DFT results

At the DFT-r2SCAN level, Lu4Sn3GeO14 [R-3m, rhombohedral] (remark: doubtful) shows a directionally averaged hole effective mass (harmonic mean) of 1.138 mₑ.
According to DFT-PBEsol, the (110) facet of SrNiIn4 [Cmcm, orthorhombic] (12.9 Å thick) has a calculated band-gap energy of 0.0 eV.
At the DFT-PBEsol level, a neutral vacant Ag site in Ba2AgAuAs2 [P-6m2, hexagonal] (24-atom cell, μi = μi(pure element)) shows an energy of formation of 0.7 eV.
According to DFT-PBEsol, zircon-type holmium chromate (remark: doubtful) has a highest spin moment of any atom of 3.683 μ_B.
According to PET-OMat-S (machine-learned potential), a neutral Ag vacancy (site 2 of 2) in Au2Ag3 [C2/m] (30-atom cell, Ag-rich) has an energy of formation of 0.7 eV.
According to DFT-HSE06, Cu substituting for Pt in Ta3Pt [Pm-3n] (1 in 8) has a D(E) averaged from about 0.4 eV below to about 0.4 eV above EF of 0.734 states/eV per atom.
At the HISS level, K3NbSe2Te2 [Fmm2, orthorhombic] shows a calculated band-gap energy of 2.3 eV.
According to vdW-DF3-opt2, the (110) facet of Pd2P [Fm-3m, cubic] (10.0 Å thick) has a D(E) averaged from about 0.2 eV below to about 0.2 eV above EF of 0.683 states/eV per atom.
At the DFT-r2SCAN level, the (11-20) facet of LuCuZnAs2 [P3m1, trigonal] (4.0 Å thick) shows a specific surface energy of 0.8 J/m^2.
At the DFT (LDA) level, the (001) facet of NpS2 [P4/nmm, tetragonal] (7.5 Å thick) shows a D(E) averaged from about 0.2 eV below to about 0.2 eV above EF of 2.395 states/eV per atom, a spin polarization around the Fermi energy of 89.71 % and a highest spin moment of any atom of 3.256 μ_B.
According to optB88-vdW, a neutral Zn-on-Sb antisite in SrZn3Sb3 [R-3, rhombohedral] (periodic cell with 28 atoms) has a D(E) averaged from about 0.4 eV below to about 0.4 eV above EF of 0.261 states/eV per atom.
According to PET-OMat-S (machine-learned potential), Fe2Ni [Pnma, orthorhombic] has a formation energy of 0.0 eV per atom.